compound & system & theory & remark & result \\
\hline
Si(111), with one CH3 on each top Si atom & etch step (*Si)3Si(CH3) + HCl(g) → (*Si)2SiCl(CH3) + *SiH (HCl breaking the Si-Si back bond), 1.15 nm² cell & HSE06-D3(BJ)//r2SCAN+rVV10 & its k-points omit Γ, so the gap may be too wide & calculated HOMO–LUMO gap of the thin slab before the step, including surface states 1.81 eV; highest occupied level of the slab relative to the vacuum level before reaction -4.37 eV; LUMO level of the slab before the etch step (E$_{vac}$ = 0) -2.56 eV; calculated thin-slab band gap including surface states at the transition state 1.84 eV; calculated HOMO–LUMO gap of the thin slab with the reaction products adsorbed, including surface states 1.88 eV \\
β-phase Si$_{3}$N$_{4}$ (0001) surface functionalized with NH$_{2}$ at 6.0 groups/nm² and NH at 6.0 groups/nm² & etch step (*N)2(*NH)SiH + H2O(g) → (*N)2(*NH)Si(OH) + H2(g) (H2O replacing H), 1.50 nm² cell & HSE06-D3(BJ)//r2SCAN+rVV10 & - & calculated HOMO–LUMO gap of the thin slab before the step, including surface states 4.24 eV; highest occupied level of the slab relative to the vacuum level before reaction -4.95 eV; LUMO level of the slab before the etch step (E$_{vac}$ = 0) -0.71 eV; calculated thin-slab band gap including surface states at the transition state 4.26 eV; calculated thin-slab band gap including surface states after the reaction step and removal of any gaseous product 4.36 eV; slab HOMO energy vs. vacuum after reaction, with any gas-phase product removed -5.10 eV \\
α-cristobalite SiO2(101) with 4.9 Si-H per nm² & etch step (*O)3SiH + HF(g) → (*O)2SiHF + *OH (HF breaking the Si-O back bond), 1.63 nm² cell & HSE06-D3(BJ)//r2SCAN+rVV10 & - & calculated HOMO–LUMO gap of the thin slab before the step, including surface states 8.43 eV; highest occupied level of the slab relative to the vacuum level before reaction -8.94 eV; LUMO level of the slab before the etch step (E$_{vac}$ = 0) -0.51 eV; calculated thin-slab band gap including surface states at the transition state 8.13 eV; calculated HOMO–LUMO gap of the thin slab with the reaction products adsorbed, including surface states 8.08 eV \\
germanium (100) surface in the 2×1 reconstruction with one hydrogen atom at each end of every dimer & etch step (*Ge)2(*GeH)GeH + H2O(g) + NH3(g) → (*Ge)2(*GeH)Ge(OH) + H2(g) + NH3(g) (H2O replacing H, with NH3 as the proton's relay), 1.28 nm² cell & r2SCAN+rVV10 & its k-points omit Γ, so the gap may be too wide & calculated HOMO–LUMO gap of the thin slab before the step, including surface states 1.39 eV; calculated thin-slab band gap including surface states at the transition state 1.33 eV; calculated thin-slab band gap including surface states after the reaction step and removal of any gaseous product 1.39 eV \\